First-principles data

Formula & Space group & Case & Functional & Fermi velocity averaged over the Fermi surface [×10⁵ m/s] \\
\hline
MgAl2 & I41/amd & r2SCAN structure & GGA-PBEsol & 11.9 \\
AuSn$_{2}$ intermetallic & Pbca & r2SCAN-optimized geometry with lattice parameters a < b < c & HSE & 7.06 \\
Ca$_{2}$Pd$_{2}$Ga intermetallic & C2/c & r2SCAN-relaxed structure, b < c < a & HSE & 7.06 \\
B2 CaTl & - & geometry optimized at the r²SCAN level & LAK & 11.0 \\